Calculated properties

Compound & Space group & Case & Theory & Remark & Mean electron effective mass [electron masses] & measured \\
\hline
orthorhombic tridymite (SiO2) & C2221, orthorhombic & - & GGA-PBEsol & - & 0.55 & SiO2 (amorphous): electron mass = 0.5 m_e (film, tunnelling effective mass, thermally grown thin oxide, Fowler-Nordheim tunnelling) \\
zinc-blende SiGe & F-43m & -2% uniaxial strain along [111] & GGA-PBEsol & doubtful: the gap is so narrow that the bands may be inverted & 0.27 & - \\
Al3 Ga1 O6 & R3, rhombohedral & - & PBE+D3(BJ) & - & 0.38 & - \\
AuHO & Aem2 & - & PBE+D3(BJ) & doubtful: the gap is so narrow that the bands may be inverted & 0.71 & - \\
willemite-II Si3N4 & - & - & GGA-PBEsol & - & 0.61 & Si3N4 (amorphous): electron mass = 0.5 m_e (film, approximate value) \\
Ag1 Cu1 F4 Na1 & Pc, monoclinic & +2.25% [010]/[001] shear strain & LDA & doubtful & 2.55 & - \\
Ga4 In4 S1 Se7 & P3m1, trigonal & - & r²SCAN+D3(BJ) & - & 0.16 & - \\
CaSrSn2O6 & P4/mmm & - & PW91 & - & 0.20 & - \\
F2 Li1 Rb1 & C2/c, monoclinic & uniaxial ε_[100] = +2%, ε_⊥ = 0 & GGA-PBEsol & - & 0.54 & - \\
AgAuS & Cmcm & - & GGA-PBEsol & doubtful: the gap is so narrow that the bands may be inverted & 0.08 & - \\
In2ScAlO6 & P-6m2 & - & GGA-PBEsol & - & 0.27 & - \\
Lu2ScAlO6 & I4/m & - & r²SCAN & - & 0.89 & - \\
Ga1 N2 Y1 & Cm, monoclinic & - & GGA-PBEsol & - & 0.28 & - \\
Al1 In2 N4 Y1 & Pm, monoclinic & - & GGA-PBEsol & - & 0.14 & - \\
orthorhombic BaPbO3 & - & -0.5% uniaxial deformation along [100] & GGA-PBE & doubtful: the gap is so narrow that the bands may be inverted & 0.70 & - \\
Al1 As1 In7 P7 & Pm, monoclinic & - & r²SCAN & - & 0.09 & - \\